Calculated properties

amorphous indium zinc oxide (1:5 In:Zn) with one O replaced by N, parent site O, CN = 3: Zn (1.94 Å), In (2.09 Å), In (2.25 Å) by DD-PBE0 (remark: a learned potential made the glass; not checked against measurements, and a related check on crystals missed; a single hole may be bound too weakly; one site in one model; may include the glass's own relaxation) => U_eff -0.86 eV
peroxide defect formed by hole self-trapping (charge state +2) in amorphous In-Ga-Zn-O (In:Ga:Zn = 1:1:2), on atoms within a few Å of an O site at the top of the valence band, originally bonded to Zn at 1.95 Å, Zn at 2.02 Å, In at 2.12 Å, In at 2.35 Å by HSE06 (relaxed in HSE06) (remark: a learned potential made the glass; not checked against measurements, and a related check on crystals missed; one site in one model) => U_eff -1.20 eV
N vacancy near the interface, SiO2 on Si3N4, 3.6 Å from interface 2 in a-Si3N4, coordinated by 3 Si by r²SCAN (remark: one site in one model; not converged with the cell's size; the same calculation in HSE06 missed its lab check) => spacing of the (q/q−1) and (q+1/q) charge transition levels, U_eff = ε(q/q−1) − ε(q+1/q), at q = 0 1.36 eV
O-site N dopant in a-InGaZnO4 (3 K/ps quench), at an O site with original bond lengths of 1.84 and 1.86 Å (Ga–O) and 2.20 Å (In–O) by HSE (remark: a learned potential made the glass; not checked against measurements, and a related check on crystals missed; a single hole may be bound too weakly; one site in one model; includes a lasting rearrangement of the glass) => U_eff 0.00 eV
oxygen interstitial (O_i) in a-In-Ga-Zn-O with In:Ga:Zn = 1:2:1, where the defect of charge 0 is a peroxide species, first O coordinated to Ga at 1.87 Å and Zn at 2.22 Å, second to Zn at 1.96 Å and In at 2.15 Å by r²SCAN (remark: a learned potential made the glass; not checked against measurements, and a related check on crystals missed; a single hole may be bound too weakly; one site in one model) => U_eff -0.54 eV
H_i near the Al2O3/Al0.25Ga0.75N(0001) interface, 5.0 Å into the Al0.25Ga0.75N from interface 2, the N face, (000-1), of Al0.25Ga0.75N against Al2O3, bonded to 1 Ga + 1 N at charge +1, bonded to 1 Al + 2 Ga at charge -1 by HSE (remark: one site in one model; this method missed its lab check) => spacing of the (q/q−1) and (q+1/q) charge transition levels, U_eff = ε(q/q−1) − ε(q+1/q), at q = 0 -1.69 eV
terminal O atom attached to only one Hf near the a-HfO2/monolayer WSe2 heterointerface, at a depth of 1.3 Å in amorphous HfO2 from interface 1 by HSE06+D3(BJ) (remark: one site in one model; this method missed its lab check) => spacing of the (q/q−1) and (q+1/q) charge transition levels, U_eff = ε(q/q−1) − ε(q+1/q), at q = 0 -0.38 eV
interstitial H near the Si4O5N2/Si(001) interface, 2.4 Å into Si from interface 1, 2 Si bonds at q = +1, 1 Si bonds at q = -1 by r²SCAN (remark: one site in one model; its depth differs with its charge; the same calculation in HSE06 missed its lab check) => spacing of the (q/q−1) and (q+1/q) charge transition levels, U_eff = ε(q/q−1) − ε(q+1/q), at q = 0 -0.23 eV
N_O defect in a-In-Ga-Zn-O with a cation ratio of In:Ga:Zn = 10:1:1, fourfold O site in the pristine host, with Ga at 1.86 Å and In at 2.18, 2.24 and 2.28 Å by r²SCAN (remark: a learned potential made the glass; not checked against measurements, and a related check on crystals missed; a single hole may be bound too weakly; one site in one model) => U_eff -0.22 eV
oxygen vacancy near the interface of (0001)-oriented GaN with Al2O3, 4.7 Å inside the a-Al2O3 layer, measured from interface 2 with the N-face (000-1) of GaN, site bonded to 3 Al atoms by TASK (remark: one site in one model; includes a wider rearrangement of the stack; a lower structure may be missing; the same calculation in HSE06 missed its lab check) => spacing of the (q/q−1) and (q+1/q) charge transition levels, U_eff = ε(q/q−1) − ε(q+1/q), at q = +1 0.37 eV
interstitial O in amorphous In-Zn-O with an In/Zn atomic ratio of 1/2, at a site where it rests at charge 0 as a peroxide ion, with O bonded to Zn at 1.97 Å, Zn at 2.08 Å, and O bonded to In at 2.13 Å, In at 2.23 Å, Zn at 2.42 Å by HSE (remark: a learned potential made the glass; not checked against measurements, and a related check on crystals missed; a single hole may be bound too weakly; one site in one model) => U_eff -0.39 eV
oxygen interstitial (O_i) in a-In-Ga-Zn-O with In:Ga:Zn = 2:1:3, at a site where it rests at charge 0 as a peroxide ion, with O bonded to In at 2.15 Å, In at 2.27 Å, and O bonded to Zn at 1.93 Å, Zn at 2.07 Å by DD-PBE0 (remark: a learned potential made the glass; not checked against measurements, and a related check on crystals missed; a single hole may be bound too weakly; one site in one model) => U_eff -0.86 eV
interstitial H near the interface of amorphous HfO2 on amorphous SiO2, 2.5 Å into the amorphous SiO2 from interface 2, bonded to 1 O at charge +1, bonded to 1 Si at charge -1 by r²SCAN (remark: one site in one model; includes a wider rearrangement of the stack; the H stays a proton, with its electrons on the stack's own atoms; not converged with the cell's size; the same calculation in HSE06 missed its lab check) => spacing of the (q/q−1) and (q+1/q) charge transition levels, U_eff = ε(q/q−1) − ε(q+1/q), at q = 0 -2.71 eV
interstitial O in amorphous In-Zn-O with an In/Zn atomic ratio of 1/1, at a site where it rests at charge 0 as a peroxide ion, with O bonded to Zn at 1.99 Å, Zn at 2.16 Å, In at 2.21 Å, and O bonded to Zn at 2.12 Å, Zn at 2.19 Å, In at 2.30 Å by HISS (remark: a learned potential made the glass; not checked against measurements, and a related check on crystals missed; a single hole may be bound too weakly; one site in one model) => U_eff -0.63 eV
oxygen interstitial (O_i) in a-In-Ga-Zn-O with In:Ga:Zn = 3:1:1, site where the defect of charge 0 relaxes into a peroxide species, one O with Zn and Ga neighbors at 1.97 and 2.04 Å, its partner with In neighbors at 2.09 and 2.19 Å by DD-PBE0 (remark: a learned potential made the glass; not checked against measurements, and a related check on crystals missed; a single hole may be bound too weakly; one site in one model) => U_eff -1.51 eV
V_N near the Si3N4/Si(111) interface, 3.6 Å from interface 2 in a-Si3N4, coordinated by 3 Si by HISS (remark: one site in one model; includes a wider rearrangement of the stack; the carrier is trapped on other atoms nearby; its rebonding leaves an atom further out short of a bond; not converged with the cell's size; the same calculation in HSE06 missed its lab check) => spacing of the (q/q−1) and (q+1/q) charge transition levels, U_eff = ε(q/q−1) − ε(q+1/q), at q = +2 -0.11 eV, spacing of the (q/q−1) and (q+1/q) charge transition levels, U_eff = ε(q/q−1) − ε(q+1/q), at q = +1 1.65 eV, spacing of the (q/q−1) and (q+1/q) charge transition levels, U_eff = ε(q/q−1) − ε(q+1/q), at q = 0 -0.38 eV
self-trapped holes (peroxide, charge state +2) in amorphous In-Zn-O (In:Zn = 1:3), within a few Å of an O site at the valence band maximum, originally coordinated to four Zn atoms at 1.91, 1.93, 1.97 and 2.18 Å by HSE (remark: a learned potential made the glass; not checked against measurements, and a related check on crystals missed; a single hole may be bound too weakly; one site in one model) => U_eff -0.78 eV
interstitial O in amorphous Ga-Zn oxide (Ga:Zn = 2:1), at a site where it rests at charge 0 as a peroxide ion, with O bonded to Ga at 1.89 Å, Zn at 2.10 Å, and O bonded to Ga at 1.95 Å, Zn at 2.16 Å, Zn at 2.22 Å by HSE06 (relaxed in HSE06) (remark: a learned potential made the glass; not checked against measurements, and a related check on crystals missed; one site in one model; includes a lasting rearrangement of the glass) => U_eff -0.94 eV
oxygen interstitial (O_i) in a-In-Ga-Zn-O with In:Ga:Zn = 2:3:1, at a site where it rests at charge 0 as a peroxide ion, with O bonded to Ga at 1.95 Å, In at 2.11 Å, and O bonded to Ga at 2.09 Å, In at 2.17 Å, In at 2.27 Å by HSE (remark: a learned potential made the glass; not checked against measurements, and a related check on crystals missed; a single hole may be bound too weakly; one site in one model; a lower form of another sort isn't counted) => U_eff -1.22 eV
extra H atom at an interstitial site near the amorphous Al2O3/amorphous SiO2 interface, 3.6 Å from interface 2 in a-SiO2, bonded to 1 O for q = +1 and to 1 Si for q = -1 by HSE (remark: one site in one model; a lower state of another sort isn't counted; this method missed its lab check) => spacing of the (q/q−1) and (q+1/q) charge transition levels, U_eff = ε(q/q−1) − ε(q+1/q), at q = 0 -1.68 eV
an interstitial O2 molecule in amorphous Ga2O3, at a site beside a void where it rests at charge 0 as a triplet O2 molecule, with O bonded to no metal, and O bonded to no metal by HSE06 (relaxed in HSE06) (remark: a learned potential made the glass; not checked against measurements, and a related check on crystals missed; one site in one model) => U_eff 0.36 eV
interstitial O in amorphous In-Ga-Zn oxide (In:Ga:Zn = 2:1:1), at a site where it rests at charge 0 as a peroxide ion, with O bonded to In at 2.25 Å, In at 2.30 Å, In at 2.63 Å, and O bonded to In at 2.18 Å, In at 2.29 Å, In at 2.30 Å by r²SCAN (remark: a learned potential made the glass; not checked against measurements, and a related check on crystals missed; a single hole may be bound too weakly; one site in one model; includes a lasting rearrangement of the glass) => U_eff -0.32 eV
V_C near the interface of 4H-SiC with SiO2 on both polar c-plane faces, SiO2 on silicon-face (0001) 4H-SiC, site in the SiC 1.3 Å away from interface 1, with 4 nearest-neighbour Si by HSE (remark: one site in one model; the defect moves or rebonds away from this site; includes a wider rearrangement of the stack; this method missed its lab check) => spacing of the (q/q−1) and (q+1/q) charge transition levels, U_eff = ε(q/q−1) − ε(q+1/q), at q = +1 0.06 eV, spacing of the (q/q−1) and (q+1/q) charge transition levels, U_eff = ε(q/q−1) − ε(q+1/q), at q = 0 1.33 eV
an O vacancy near the interface of Hf0.5Zr0.5O2/SiO2 on Si(001), 0.4 Å into the amorphous SiO2 from interface 3, the second interface of SiO2 with Hf0.5Zr0.5O2, at a site bonded to 1 Hf + 1 Si + 1 Zr by TASK (remark: one site in one model; not converged with the cell's size; the same calculation in HSE06 missed its lab check) => spacing of the (q/q−1) and (q+1/q) charge transition levels, U_eff = ε(q/q−1) − ε(q+1/q), at q = +1 -2.01 eV